Task: estimate the hybrid DFT (HSE06) result for the N(C)–V(C) pair in 3C-silicon carbide (space group F-43m, cubic) (in its lowest form at each charge) (remark: not checked against measurements).
Answer: ΔEf (q = -1, EF = E_VBM) at a hydrostatic volume change ΔV/V0 = -1.5% -47 meV, ΔEf (q = -1, EF = E_VBM) at a hydrostatic volume change ΔV/V0 = +1.5% 33 meV, change in defect formation energy at -1% strain under uniaxial stress along [110] for charge state -1, most favorable orientation, Fermi level at the VBM -254 meV and change in defect formation energy at +1% strain under uniaxial stress along [110] for charge state -1, most favorable orientation, Fermi level at the VBM -150 meV

Task: estimate the hybrid DFT (HSE06) result for B on Si's site next to interstitial Cu in diamond cubic Si (space group Fd-3m) (in its lowest form at each charge).
Answer: hydrostatic strain-induced shift in formation energy for charge state q = 0 at ΔV/V = -1.5% -98 meV, hydrostatic strain-induced shift in formation energy for charge state q = 0 at ΔV/V = +1.5% 93 meV, ΔEf at -2% biaxial strain in the (001) plane, lowest-energy defect orientation, q = 0 -168 meV, ΔEf at +2% biaxial strain in the (001) plane, lowest-energy defect orientation, q = 0 150 meV, formation energy at -1% strain under [110] uniaxial stress relative to the unstrained crystal, charge state 0, energetically most favourable orientation -43 meV and formation energy at +1% strain under [110] uniaxial stress relative to the unstrained crystal, charge state 0, energetically most favourable orientation 31 meV